| Formula | System | Method | Remark | Result |
|---|---|---|---|---|
| amorphous In-Ga-Zn oxide (In:Ga:Zn = 1:1:2) | O atom (bonded to 2 Ga and 1 Zn; 3.85 Å from the defect) at an O vacancy with one H 4.3 Å away (charge -1; as H on metal; the missing O was bonded to 2 In and 2 Zn; the metals nearest to the vacant site are In at 1.7 Å, Zn at 1.9 Å, Zn at 2.0 Å, Zn at 2.6 Å and Zn at 3.3 Å) | LAK on r2SCAN geometries | such values missed their lab check; a learned potential made the glass; it may ionize in a larger cell; metals trap two of the electrons, and in HSE06 such forms are almost never as stable as charge +1; includes a lasting rearrangement of the glass | quadrupole coupling C_Q of ¹⁷O -4.08 MHz |
| amorphous In-Ga oxide (In:Ga = 1:2) | O atom (bonded to 2 In and 2 Ga at 1.85 to 2.25 Å), defect-free, quenched sample 4 | LAK on r2SCAN geometries | such values missed their lab check; a learned potential made the glass | quadrupole coupling C_Q of ¹⁷O 1.83 MHz |
| amorphous InGaO_x (In/Ga = 2/1) | O atom (bonded to 2 In and 1 Ga; 2.94 Å from the defect) at an O vacancy holding one H (charge -1; as H on metal; the missing O was bonded to 4 In; nearest metals In at 2.0 Å, In at 2.2 Å, In at 2.4 Å, In at 2.6 Å and Ga at 3.4 Å) | HSE06 on r2SCAN geometries | such values missed their lab check; a learned potential made the glass; it may ionize in a larger cell; metals trap two of the electrons, and in HSE06 such forms are almost never as stable as charge +1; includes a lasting rearrangement of the glass | quadrupole coupling C_Q of ¹⁷O 4.39 MHz |
| amorphous InGaZnO_x (In/Ga/Zn molar ratio 3/2/1) | O atom (bonded to 3 In and 1 Zn; 2.90 Å from the defect) at interstitial H (charge +1; as a hydroxyl; nearest metals Ga at 2.5 Å, In at 2.6 Å, In at 2.7 Å, In at 2.8 Å and In at 2.8 Å) | LAK on r2SCAN geometries | such values missed their lab check; a learned potential made the glass | quadrupole coupling C_Q of ¹⁷O 0.95 MHz |
| amorphous InZnO_x (In/Zn = 1/1) | O atom (bonded to 1 In and 4 Zn at 2.04 to 2.21 Å), quenched sample no. 5, free of defects | r2SCAN with semicore states | such values missed their lab check; a learned potential made the glass | quadrupole coupling C_Q of ¹⁷O 1.32 MHz |
| amorphous InGaZnO_x (In/Ga/Zn molar ratio 1/3/2) | O atom (bonded to 3 Ga; 3.68 Å from the defect) at an O vacancy with one H 3.9 Å away (charge -1; as H on metal; the missing O was bonded to 2 Ga and 1 Zn; the metals nearest to the vacant site are Zn at 1.2 Å, Ga at 1.8 Å, Ga at 2.2 Å, Zn at 3.1 Å and Zn at 3.6 Å) | r2SCAN | such values missed their lab check; a learned potential made the glass; metals trap two of the electrons, and in HSE06 such forms are almost never as stable as charge +1; includes a lasting rearrangement of the glass | quadrupole coupling C_Q of ¹⁷O 5.24 MHz; field-gradient asymmetry η 0.27 |
| amorphous GaZnO_x (Ga/Zn = 2/1) | O atom (bonded to 2 Ga and 1 Zn; 3.93 Å from the defect) at interstitial H (charge -1; as H on metal; nearest metals Zn at 1.6 Å, Ga at 1.8 Å, Ga at 2.9 Å, Zn at 3.1 Å and Zn at 3.2 Å) | r2SCAN | such values missed their lab check; a learned potential made the glass; usually not the lowest form at this charge | quadrupole coupling C_Q of ¹⁷O 5.60 MHz; field-gradient asymmetry η 0.24 |
| amorphous InGaZnO_x (In/Ga/Zn molar ratio 1/4/1) | O atom (bonded to 2 Ga and 1 Zn; 2.81 Å from the defect) at interstitial H (charge +1; as a hydroxyl; nearest metals Ga at 2.3 Å, Ga at 2.4 Å, Ga at 2.7 Å, Ga at 3.0 Å and Ga at 3.0 Å) | LAK on r2SCAN geometries | such values missed their lab check; a learned potential made the glass | quadrupole coupling C_Q of ¹⁷O 3.78 MHz |
| amorphous GaZnO_x (Ga/Zn = 1/2) | O atom (bonded to 1 Ga and 3 Zn; 3.29 Å from the defect) at an O vacancy holding one H (charge -1; as H on metal; the missing O was bonded to 2 Ga and 1 Zn; nearest metals Zn at 1.8 Å, Ga at 1.9 Å, Ga at 2.1 Å, Zn at 2.7 Å and Ga at 3.4 Å) | LAK on r2SCAN geometries | such values missed their lab check; a learned potential made the glass; metals trap two of the electrons, and in HSE06 such forms are almost never as stable as charge +1 | quadrupole coupling C_Q of ¹⁷O -2.71 MHz |
| amorphous InGaZnO_x (In/Ga/Zn molar ratio 2/3/1) | O atom (bonded to 2 In and 1 Ga; 2.99 Å from the defect) at an O vacancy holding one H (charge +1; as H on metal; the missing O was bonded to 2 In and 1 Ga; nearest metals Ga at 1.9 Å, In at 1.9 Å, In at 2.5 Å, Ga at 2.9 Å and Zn at 3.0 Å) | r2SCAN | such values missed their lab check; a learned potential made the glass | quadrupole coupling C_Q of ¹⁷O 4.20 MHz; field-gradient asymmetry η 0.54 |
| amorphous InGaZnO_x (In/Ga/Zn molar ratio 5/1/3) | O atom (bonded to 4 In; to 3 In without the defect; 3.80 Å from the defect) at interstitial H (charge -1; as a hydroxyl; nearest metals In at 2.5 Å, In at 2.5 Å, Zn at 2.5 Å, In at 2.6 Å and In at 2.7 Å) | LAK on r2SCAN geometries | such values missed their lab check; a learned potential made the glass; it may ionize in a larger cell; metals trap two of the electrons, and in HSE06 such forms are almost never as stable as charge +1; includes a lasting rearrangement of the glass | quadrupole coupling C_Q of ¹⁷O 3.99 MHz |
| amorphous InZnO_x (In/Zn = 2/1) | O atom (bonded to 1 In and 3 Zn; 2.84 Å from the defect) at interstitial H (charge +1; as a hydroxyl; nearest metals Zn at 2.4 Å, In at 2.6 Å, In at 2.7 Å, In at 2.7 Å and Zn at 3.0 Å) | r2SCAN | such values missed their lab check; a learned potential made the glass; includes a lasting rearrangement of the glass | quadrupole coupling C_Q of ¹⁷O 4.70 MHz; field-gradient asymmetry η 0.36 |
| amorphous InGaZnO_x (In/Ga/Zn molar ratio 3/1/1) | O atom (bonded to 3 In and 1 Zn at 1.96 to 2.18 Å), quenched sample no. 6, free of defects | LAK on r2SCAN geometries | such values missed their lab check; a learned potential made the glass | quadrupole coupling C_Q of ¹⁷O 1.71 MHz |
| amorphous InGaO_x (In/Ga = 3/1) | O atom (bonded to 3 In and 1 Ga at 2.17 to 2.30 Å), quenched sample no. 7, free of defects | LAK on r2SCAN geometries | such values missed their lab check; a learned potential made the glass | quadrupole coupling C_Q of ¹⁷O 3.87 MHz |
| amorphous InGaO_x (In/Ga = 1/5) | O atom (bonded to 3 Ga at 1.85 to 1.92 Å), quenched sample no. 8, free of defects | r2SCAN with semicore states | such values missed their lab check; a learned potential made the glass | quadrupole coupling C_Q of ¹⁷O 4.73 MHz |
| amorphous In-Zn oxide (In:Zn = 5:1) | O atom (bonded to 4 In at 2.12 to 2.62 Å), defect-free, quenched sample 3 | r2SCAN with semicore states | such values missed their lab check; a learned potential made the glass | quadrupole coupling C_Q of ¹⁷O 3.72 MHz |